First-principles data

With r2SCAN, we obtain for the potassium scandium tantalum oxide KSc2TaO6 (No. 99) a theoretical direct band gap of 2.555 eV. With r2SCAN, we obtain for intermetallic RuRhNiAl (No. 216) (remark: doubtful: it includes the strain energy of another functional's geometry) an E_f of -0.4 eV atom⁻¹. Calculations on intermetallic WRuCuAl (No. 47) (P = 7.5 GPa) with r2SCAN yield a longest Al bond length in the first coordination shell of 3.031 angstrom and a ΔV/V of -2.999 %. Calculations on Ga2MgS2Se2 (No. 5) ((001) biaxial strain, ε = +1.5%) with PBE yield a hole effective mass (harmonic mean over directions) of 0.523 m0, a strain-induced change in total energy of 2.633 meV/atom and a mean in-plane stress σ∥ (positive = tensile) of 1.075 GPa. With PBE, we obtain for the indium gallium aluminum oxide InGaAl2O6 (No. 8) a theoretical bandgap energy of 2.8 eV. Calculations on the gallium aluminum oxide GaAl3O6 (No. 6) (+2.4% (001) biaxial strain, out-of-plane dimension fixed) with PBEsol yield a strain-induced change in total energy of 18.10 meV/atom and a mean in-plane stress σ∥ (positive = tensile) of 12.52 GPa. Calculations on the barium strontium zirconium oxide BaSrZr2O6 (No. 121) with revPBE yield a theoretical direct band gap of 3.643 eV. With BLYP, we obtain for L11 CuPt (No. 166) a theoretical bandgap energy of 0.0 eV.